Simulation summary

## monoclinic C$_{10}$H$_{12}$O$_4$ (P2$_1$)
r2SCAN+rVV10 results
number of 2p electrons per carbon atom in filled states: 2.7
occupied C 2p band center relative to the valence band maximum: -4.14 eV
number of 1s electrons per hydrogen atom in filled states: 0.7
occupied H 1s band center relative to the valence band maximum: -4.24 eV
number of 2p electrons per oxygen atom in filled states: 4.5
occupied O 2p band center relative to the valence band maximum: -3.11 eV

## monoclinic KLiPuO$_3$ (P2$_1$/m)
r²SCAN results
m*$_h$,b: 0.78 m₀
effective mass of holes in a direction inclined at 2° to [101]: 32 m₀